Simulation summary

Mg2SeS [Pmc21] by HSE06 hybrid DFT => a-axis lattice constant 4.123 Å, unit-cell edge length b 7.139 Å, lattice constant c 6.618 Å, theoretical density 2.722 g cm⁻³, mean nearest-neighbor separation 2.480 Å
TaAs [P63/mmc] by DFT (PBEsol) => V/N 21 Å³/atom
trigonal Mg₆S₂SeTe₃ [P31m], biaxially strained by +1% in the (0001) plane by r2SCAN+D4 => electron effective mass 0.25 m_0
orthorhombic Bi₂MoO₆ [Aea2] by HSE06 hybrid DFT => calculated direct gap E_g,dir 3.127 eV
tetragonal Nb₅Pt₂ [I4/mmm] by DFT (PBEsol) (remark: without LO-TO splitting) => highest phonon wavenumber at q = 0 (without LO–TO splitting) 234 cm⁻¹
orthorhombic CaCoGe [Pnma], at 6 GPa by PET-OMAD-S (machine-learned potential) => θ_D from elastic constants 411.6 K
LuCu6N8 [Fm-3m] by DFT (PBEsol) => formation enthalpy 0.6 eV per atom
Mg4Co [Ibam] by DFT (PBEsol) (remark: without LO-TO splitting) => highest phonon wavenumber at q = 0 (without LO–TO splitting) 282 cm⁻¹